According to ωB97M-V/C-PCM//B3LYP-D4, OH⁻-induced rupture of the Si-O linkage in the SiH(GeH3)2-OH cluster (a model of SiGe) in aqueous solution (3 additional explicit H₂O, etchant at 1 mol L⁻¹, associative reaction path) (remark: this method missed its lab check) has a maximum Gibbs energy rise from the reactants or any minimum to a later transition state at 25 °C of 51.7 kJ/mol and a log10 k (Eyring, per bond, k in s⁻¹, 25 °C, 1 M etchant) of 3.7.

At the ωB97M-V/SMD//B3LYP-D4 level, acid hydrolysis of the Si–O bond in the SiO2 cluster model Si(OH)3-OSi(OH)2F by aqueous H3O⁺ (3 additional explicit H₂O, etchant at 1 mol L⁻¹, associative reaction path) (remark: this method missed its lab check; a structure keeps a stray imaginary mode; probably too high, as the hydronium must stay beside the bond) shows a maximum Gibbs energy rise from the reactants or any minimum to a later transition state at 25 °C of 88.9 kJ/mol, a log10 k (Eyring, per bond, k in s⁻¹, 25 °C, 1 M etchant) of -2.8 and a log10 of the dilute-limit bimolecular TST rate constant per bond in M⁻¹ s⁻¹ at 25 °C of -2.8.

According to PBE0-D3(BJ)/SMD//B3LYP-D4, the aqueous cleavage of the Si-O bond of Si(OH)2F-OSiH3 (a cluster model of SiO2) by HF2⁻ (2 further explicit waters, etchant at 1 mol/L, an alternative to the lowest path found, associative path) (remark: this method missed its lab check) has a maximum Gibbs energy rise from the reactants or any minimum to a later transition state at 25 °C of 38.6 kJ/mol.

According to DLPNO-CCSD(T)/CBS//B3LYP-D4 plus ωB97M-V/SMD solvation, water-induced Si–O bond scission of Si(OH)2F-OH in aqueous medium (competing associative path, not the lowest found, 3 extra explicit waters, pure water) (remark: this method missed its lab check; a structure keeps a stray imaginary mode) has a maximum Gibbs energy rise from the reactants or any minimum to a later transition state at 25 °C of 72.0 kJ/mol.